First-principles data

wurtzite MgO with 6 Be for Mg in 16 formula units, 1 SQS cell, stress = 0 by HSE06 on r2SCAN+rVV10 geometries (remark: not checked against measurements; the rock-salt cell is probably only metastable; the rock-salt cell is far from its ideal form; the wurtzite cell's phonons weren't tested) → energy relative to the rock-salt phase -89.1 meV per formula unit
wurtzite BaO, unstressed by LDA (remark: not checked against measurements; the wurtzite cell's phonons weren't tested) → energy relative to the rock-salt phase 90.8 meV per formula unit
wurtzite MgO, unstressed by LDA (remark: not checked against measurements; the wurtzite cell's phonons weren't tested) → energy relative to the rock-salt phase 162.3 meV per formula unit